Computed values

Compound  Space group  Case  Method  Result
uncovered (110) face of molybdenum  -  N atom (bonded to 3 C, and to Mo of the surface) of intact adsorbed NMe3, coverage 0.89 per nm²  r²SCAN+rVV10  r(N-C) 1.48 angstrom; N(adsorbate)-Mo(surface) bond distance 2.40 angstrom; height h above the top non-H atom of the adsorbate-free slab 2.5 angstrom
hafnium  P63/mmc  Co at an interstitial site  r²SCAN  magnetic moment on the Co atom 0.0 μ_B; relaxation volume ΔV_rel 14.8 Å³; closest Co-Hf contact 2.36 angstrom